Formula & Space group & Method & Magnetic moment per atom [μB per atom] \\
\hline
cubic MgPdY4 & No. 216 & r2SCAN & 0.10 \\
GaVMoO6 & P42nm & r2SCAN+U & 0.00 \\
tetragonal MnNi2Rh & No. 119 & r2SCAN & 0.00 \\
cubic B6Co21In2 & No. 225 & r2SCAN & 0.99 \\
triclinic FeInLi2O14P4 & No. 1 & r2SCAN+U & 0.00 \\
rhombohedral Ba2Ca3Sr6 & No. 166 & r2SCAN & 0.00 \\
CrNi3Rh4 & Pmma & r2SCAN & 0.26 \\
Rb2SrPuBr8 & P-1 & r2SCAN+U & 0.33 \\
orthorhombic CuGdO3 & No. 62 & r2SCAN & 0.00 \\
orthorhombic Ru4Ta3Zn & No. 47 & r2SCAN & 0.02 \\
trigonal MnS2 & No. 164 & r2SCAN+rVV10 & 0.00 \\
CoPO4 & I-4 & r2SCAN+U & 0.00 \\